{"compound": "amorphous Ga-Zn oxide (Ga:Zn = 1:2)", "system": "Ga atom (with a share of the trapped electrons; neighbours O at 1.89, 1.91 and 1.96 Å; nearest metal Zn at 2.38 Å; 5.68 Å from the defect) at interstitial H (charge -1; as a hydroxyl; nearest metals Zn at 2.4 Å, Ga at 2.5 Å, Zn at 2.5 Å, Zn at 2.5 Å and Ga at 3.0 Å)", "method": "DFT-r2SCAN", "remark": "not checked against measurements; a learned potential made the glass; metals trap two of the electrons, and in HSE06 such forms are almost never as stable as charge +1; without the cell's charged background, about 0.2 eV higher per unit of positive charge; with the core hole its sign may differ", "initial-state Ga 1s core-level binding energy shift relative to the Ga average in the defect-free film [eV]": -0.60, "initial-state contribution to the Ga 1s binding energy shift, referenced to the same atom with no defect present [eV]": -0.86}
{"compound": "a free-standing (101) film of 5 cation layers cut from tetragonal (P42/nmc) Hf0.5Zr0.5O2", "system": "indexed on a 3.6 × 3.6 × 5.2 Å cell, Hf and Zr in alternate planes, with 3 H2O taken up on each face per 45 Å² cell", "method": "LDA on r2SCAN+rVV10 geometries", "remark": "not checked against measurements; it may have no barrier to the lower form; sensitive to the arrangement of H; only metastable", "magnitude of the vacuum-level offset between the two faces [eV]": 0.30}
{"compound": "clean NiAl(110)", "system": "S atom (bonded to H and C, and to Ni of the surface) of intact adsorbed BuSH, coverage = 1.08/nm2", "method": "r2SCAN ΔSCF on r2SCAN+rVV10 geometries", "remark": "its lab check passed, but had no case like this", "EB(S 2p3/2) (EF = 0, calibrated to one experimental line) [eV]": 163.64}
{"compound": "the reaction SiCl3N(CH3)2* → N(CH3)2* + SiCl3* on Si-terminated NiSi2(111)", "method": "harmonic transition-state theory on r2SCAN+rVV10//rev-vdW-DF2", "remark": "the same calculation in rev-vdW-DF2 missed its lab check on barriers; only an estimate, as no saddle converged; further bonds break past the saddle", "log₁₀ of the forward rate constant kf (s⁻¹) at 200 °C": 3.2, "log₁₀ of the forward rate constant kf (s⁻¹) at 300 °C": 4.5, "log₁₀ of the forward rate constant kf (s⁻¹) at 400 °C": 5.5, "log10 of the reverse rate coefficient in s⁻¹ per surface site at 300 °C, for unit coverages of the reacting species": -3.4, "common logarithm of the reaction probability per molecule striking the surface from the gas at 300 °C": -7.9}
{"compound": "gas-phase dissociation SiCl3(NEt2)⁺ → SiCl3 + NEt2⁺ (rearranged)", "method": "ωB97M-V//ωB97X-D3(BJ)", "remark": "not checked against measurements", "reaction energy for dissociation at 0 K [eV]": 0.94}
{"compound": "interstitial H in amorphous InGaZnO4 (cooling rate of 3 × 10¹² K/s)", "system": "per-site values, averaged", "method": "DD-PBE0", "remark": "a learned potential made the glass; not checked against measurements", "lowest barrier for a single proton hop to another O in the +1 charge state [eV]": 0.68}
{"compound": "isolated slab with 8 metal-atom layers built from bulk P21/c HfO2 in the (110) orientation", "system": "surface loading of 4 H2O for every 38 Å² of each face", "method": "one-shot HSE06 on r2SCAN+rVV10 orbitals and geometries", "remark": "not checked against measurements", "ΔE vs. bulk m-phase (P21/c) and free H2O at 0 K [meV per cation]": -138.5}
{"compound": "hydrogenated amorphous silicon carbonitride (a-SiCN:H, 21 at.% H, Si46N32C26H28 cell)", "system": "one Ne atom", "method": "rev-vdW-DF2 on r2SCAN+rVV10 geometries", "remark": "not checked against measurements; the glass is a bond-switching model; in some cells the top is approximate, as no saddle converged", "activation energy for permeation, from the gas phase to the top of the easiest path through the glass (median of 5 cells) [eV]": 1.22}
{"compound": "Ge", "system": "Pd substitutional, neutral, defect concentration 1 × 10²⁰ cm⁻³", "method": "r2SCAN + T-matrix and Boltzmann transport", "remark": "this method missed its lab check; the change in the bonds probably reaches beyond the atoms calculated; rough, as its electronic state depends on the k-points; rough, as an atom is too loosely held to be harmonic; rough, as its distortion may be an artifact of one k-point", "κL at 200 K [W/mK]": 21.6, "κL at 400 K [W/mK]": 15.4, "κL at 600 K [W/mK]": 11.9}
{"compound": "low-cristobalite SiO2 (101) facet terminated by single silanols at 4.9/nm²", "system": "C atom (in a molecule with no bond to the surface; bonded to 3 H and Si; one of 3 alike) of intact adsorbed trimethyl(pyrrolidino)silane, coverage = 0.61/nm2", "method": "r2SCAN+rVV10", "C-H bond distance [Å]": 1.09, "C-Si bond distance [Å]": 1.86, "height above the topmost non-hydrogen atom of the adsorbate-free surface [Å]": 1.8}
{"compound": "BBB adsorbate on the silicon-terminated (112) face of tetragonal-phase MoSi2", "method": "rev-vdW-DF2", "net adsorbate charge (Bader partitioning of the electron density) [e]": -2.13, "ΔWF on adsorption, 1.24 nm² per adsorbate [eV]": 0.23, "highest unscaled harmonic adsorbate frequency ω_max [cm^-1]": 1051}
{"compound": "w-Al0.67Sc0.33N:Ga with Ga at 50% of cation sites", "system": "stress-free, Ga24Sc16Al8N48 SQS supercell, one configuration", "method": "DFT-HSE06", "static dielectric tensor component ε11 = ε22 at constant strain (3 ∥ c)": 10.01, "static relative permittivity εr along c at constant strain": 12.62}